Computed values

the reaction O2* → 2 O* on Ir(211) precovered with 1.8 CH2CHCH2 per nm² (1.09 nm² cell) was studied in optB88-vdW//rev-vdW-DF2 (remark: the same calculation in rev-vdW-DF2 missed its lab check on clean surfaces' barriers; no saddle was found on the path), where its Ea along the proposed path (from the adsorbed reactant) equals 0.01 eV and its energy of the highest point on the proposed reaction path with respect to the isolated adsorbed products equals 2.48 eV.